DFT results

| Compound | Symmetry | Case | Method | Remark | Surface energy per unit area [J/m²] |
|---|---|---|---|---|---|
| YFe4As2 | #136 | (1 0 0) surface, 3.6 Å thick film | MS-PBEl | doubtful: it includes the strain energy of another functional's geometry | 1.4 |
| Cu2HgSnS4 | Pmn21 | (010) surface, 13.4 Å film | r²SCAN | - | 0.5 |
| TaNbWSi6 | #42 | (1 0 0) surface, 9.2 Å thick film | r²SCAN+D3(BJ)-ATM | - | 2.4 |
| NaAcTe2 | #166 | (11-20) surface, 7.1 Å thick film | GGA-PBEsol | - | 0.6 |
| GeSi3C3Sn | #38 | (0 1 0) surface, 17.2 Å thick film | HISS | doubtful: it includes the strain energy of another functional's geometry | 1.8 |
| Ag5In4 | #2 | (0 0 1) surface, 8.8 Å thick film | HSE06 | doubtful: it includes the strain energy of another functional's geometry | 0.7 |
| In5N2PAs2 | #160 | (11-20) surface, 7.9 Å thick film | BEEF-vdW | doubtful: it includes the strain energy of another functional's geometry | 0.3 |
| Rb2HgGeSe4 | #82 | (1 0 0) surface, 3.9 Å thick film | r²SCAN+SOC | doubtful: it includes the strain energy of another functional's geometry | 0.2 |
| Mg5HfAg4 | P4/mmm | (110) surface, 8.9 Å film | PET-OMAD-S (machine-learned potential) | - | 1.0 |
| NiAuIn2 | #164 | (11-20) surface, 8.3 Å thick film | PET-OMat-S (machine-learned potential) | - | 0.7 |
| Li4SrAs2 | R-3m | (11-20) surface, 6.6 Å film | GGA-PBEsol | - | 0.9 |
| PtSeTe | #11 | (0 1 0) surface, 5.9 Å thick film | mBEEF | doubtful: it includes the strain energy of another functional's geometry | 0.8 |
| CsAc2F7 | #65 | (1 0 0) surface, 11.6 Å thick film | r²SCAN | - | 0.4 |
| Au4Zn | #166 | (10-11) surface, 10.0 Å thick film | MACE-MPA-0 (machine-learned potential) | - | 0.7 |
| Ni2Si | #225 | (1 1 1) surface, 6.1 Å thick film | LDA | doubtful: it includes the strain energy of another functional's geometry | 1.7 |
| Ca2CdAsSb | #36 | (1 0 0) surface, 8.8 Å thick film | PET-MAD-S 1.6 (machine-learned potential) | - | 0.9 |
| VSiO3 | #15 | (0 0 1) surface, 9.9 Å thick film | MACE-MPA-0 (machine-learned potential) | not the ground state | 1.2 |
| RuO3 | #182 | (11-20) surface, 4.7 Å thick film | HSE06 | doubtful: it includes the strain energy of another functional's geometry | 0.2 |
| Ba2Sr6Au | #225 | (1 1 1) surface, 21.1 Å thick film | r²SCAN+SOC | - | 0.3 |
| ZrCu2Ga | #225 | (1 1 0) surface, 8.7 Å thick film | GGA-PBEsol | - | 1.8 |
| Fe4ZnGa | #12 | (1 0 0) surface, 7.0 Å thick film | MACE-MPA-0 (machine-learned potential) | doubtful: the cells may differ in a second way, such as a distortion that only some of them made, so their differences needn't come from the stated change | 1.2 |
| Co3PtNi2 | #141 | (0 0 1) surface, 10.5 Å thick film | EAM (force field) | - | 2.0 |
| Pb3Sn2Se2Te3 | R3m | (11-20) surface, 6.6 Å film | HSE06 | - | 0.4 |
| Mg6In2N | #225 | (1 1 1) surface, 15.3 Å thick film | r²SCAN+D3(BJ)-ATM+SOC | - | 0.8 |